DFT results

compound; space group; method; result
Na2LiMn(CO3)(PO4); P21/m; r2SCAN+U; splitting between the top valence band and the next same-spin band 0.00 eV
Ruddlesden-Popper Sr3Fe2O6; I4/mmm; r2SCAN+U; splitting between the top valence band and the next same-spin band 0.00 eV
CoMgRbCl5; No. 15; r2SCAN+U+rVV10; splitting between the top valence band and the next same-spin band 0.00 eV
NbCs2I4F2; No. 139; r2SCAN+rVV10; splitting between the top valence band and the next same-spin band 0.74 eV
UTl2NaCl6; No. 12; r2SCAN+U; "splitting between the top valence band and the next same-spin band 0.00 eV; separation of the valence-band edges of the two spin channels 2.88 eV"
MnMgO2; No. 11; r2SCAN+U; splitting between the top valence band and the next same-spin band 0.00 eV
Cu3KF8; No. 12; DFT (r2SCAN); splitting between the top valence band and the next same-spin band 0.18 eV
UGa2Br8; No. 12; r2SCAN+rVV10; "splitting between the top valence band and the next same-spin band 0.03 eV; separation of the valence-band edges of the two spin channels 0.40 eV"